Calculated properties

| Crystal | Symmetry | Theory | Remark | Bulk modulus [GPa] | experimental value |
|---|---|---|---|---|---|
| AlReSn | I4mm | SOGGA | - | 185 | - |
| CdS | Cmc21 | GGA-PBEsol | - | 61 | CdS (P63mc): bulk modulus 61.5 GPa |
| Au$_{3}$NbS$_{2}$SeTe | Cm | PET-OMat-S+D3(BJ) (machine-learned potential) | - | 35 | - |
| Ag$_{3}$C$_{3}$N$_{3}$STe$_{2}$ | Cm | PET-MAD-S 1.6 (machine-learned potential) | - | 24 | - |
| GaY2Ag | Fm-3m | GGA-PBEsol | - | 74 | - |
| BaSnZn | C2/m | GGA-PBEsol | - | 38 | - |
| InLuN$_{4}$Sc$_{2}$ | I4/mmm | GGA-PBEsol | - | 195 | - |
| FePt5 | Cmmm | GGA-PBEsol | - | 268 | - |
| HfNbSn | I4/mmm | HSE06 hybrid DFT | - | 138 | - |
| LuHfTaO6 | P42nm | MACE-MPA-0+D3(BJ) (machine-learned potential) | - | 206 | - |
| AsBa$_{4}$O$_{14}$Sb$_{3}$ | C2/m | SevenNet-l3i5 (machine-learned potential) | - | 119 | - |
| Ag$_{2}$AlGaS$_{4}$ | I-4 | PET-OMat-S+D3(BJ) (machine-learned potential) | - | 70 | - |
| CdF$_{3}$In | Pm-3m | GGA-PBEsol | - | 68 | - |
| GaGdIr$_{3}$Y | R3m | GGA-PBEsol | - | 178 | - |
| GaIn$_{2}$PSb$_{2}$ | I-4m2 | PET-OMAD-S (machine-learned potential) | - | 50 | - |
| AlMgPt$_{6}$ | Fm-3m | optB86b-vdW | - | 221 | - |
| AlMo$_{2}$Ti$_{3}$ | P4/mmm | GGA-PBEsol | - | 154 | - |
| TaIr | P4/mmm | PBEsol+SOC | - | 298 | - |
| GeO$_{6}$Sr$_{2}$Ti | Fm-3m | MACE-MPA-0 (machine-learned potential) | - | 168 | - |
| AuInSb | R-3m | GGA-PBEsol | - | 79 | - |
| AlLa$_{2}$Ni$_{2}$Si | P4mm | HSE06 hybrid DFT | - | 55 | - |
| In$_{3}$Mg$_{3}$PdRh$_{2}$ | P-62m | PET-OMat-S (machine-learned potential) | - | 87 | - |
| CuNiZr$_{4}$ | P4/mmm | EAM (force field) | - | 111 | - |
| Ga$_{2}$ScSrZn$_{2}$ | P-3m1 | r2SCAN meta-GGA | - | 62 | - |
| O$_{3}$RuY | Pnma | r2SCAN meta-GGA | - | 203 | - |
| BeCd$_{2}$S$_{3}$ | I-4m2 | GGA-PBEsol | - | 71 | - |
| NaO$_{2}$Rb$_{5}$Te | P4/mmm | HISS | - | 20 | - |
| Sc$_{3}$SnZn$_{2}$ | P4/mmm | SevenNet-0 (machine-learned potential) | - | 75 | - |
| AuB4 | R-3m | MACE-MPA-0 (machine-learned potential) | doubtful: the cell is unstable against strain in DFT | 211 | - |
| Ga$_{3}$NiPt$_{2}$Y$_{3}$ | P-62m | PET-OMat-S (machine-learned potential) | - | 98 | - |
| Cl$_{6}$STl$_{2}$ | Fm-3m | GGA-PBEsol | - | 20 | - |
| NbOs$_{3}$Rh$_{6}$Ta$_{2}$ | C2/m | PET-OMAD-S (machine-learned potential) | - | 281 | - |